ZrSe3(001)/HfSiO4(101) interface by r²SCAN+rVV10 with HSE06 band edges => hole barrier from ZrSe3 into HfSiO4 1.09 eV, electron barrier from HfSiO4 into ZrSe3 -5.26 eV
Ti2AlC(0001) on Bi2OS2(001) by r²SCAN+rVV10 => closest atomic contact across the interface 2.34 angstrom, dipole potential step across the interface 0.632 eV
ThN(100) on BaHfN2(001) by r²SCAN+rVV10 => closest atomic contact across the interface 2.77 angstrom, dipole potential step across the interface 1.68 eV
amorphous Pr0.6Al0.4O1.5 on GaN by r2SCAN (remark: a learned potential made the glass) => insulator density 5.24 g/cm^3, gate dielectric optical permittivity ε_opt 3.57
ZrSiO4(100) on BaTiSi3O9(0001) by r²SCAN+rVV10 => closest atomic contact across the interface 1.63 angstrom, dipole potential step across the interface -0.192 eV
1T'-MoTe2(001) on LuVO4(100) by r²SCAN+rVV10 => closest atomic contact across the interface 3.27 angstrom, dipole potential step across the interface -0.427 eV
WS2(0001)/BeSiN2(100) interface by r²SCAN+rVV10 with HSE06 band edges => hole barrier from WS2 into BeSiN2 1.76 eV, electron barrier from BeSiN2 into WS2 -3.24 eV
Pd(100) on NaCl(100) by r²SCAN+rVV10 (remark: this method failed a lab check: work of separation) => ideal work of separation 0.667 J m-2
Hf3Si2/Ge(111) stack by r2SCAN => interface energy 0.335 J m-2
PtGe2(010)/GaP(110) stack by r²SCAN+rVV10 with HSE06 band edges (remark: this method failed a lab check: a barrier's change between two metals on one substrate) => n-SBH 1.48 eV, p-SBH 0.731 eV
Ag(111)/Au2O3(010) stack by r²SCAN+rVV10 with HSE06 band edges (remark: this method failed a lab check: a barrier's change between two metals on one substrate) => n-SBH 1.46 eV, p-SBH 1.04 eV
TmIn3(100) on Bi2Ru2O7(100) by r²SCAN+rVV10 => ideal work of separation 3.47 J m-2, closest atomic contact across the interface 2.03 angstrom, V_CPD -0.665 eV